[HSE06 on r²SCAN geometries] low-density amorphous InGaZnO4 (4.75 g/cm³), Zn atom (bonded to 4 O; 3.23 Å from the defect) at an O vacancy holding one H (charge +1; as H on metal; the missing O was bonded to 1 In and 2 Ga; nearest metals In at 2.0 Å, Ga at 2.7 Å, Ga at 2.9 Å, Zn at 3.2 Å and Zn at 3.3 Å) (remark: such values missed their lab check; a learned potential made the glass; includes a lasting rearrangement of the glass; the sign means little, as η is near 1): quadrupole coupling C_Q of ⁶⁷Zn = -29.2 MHz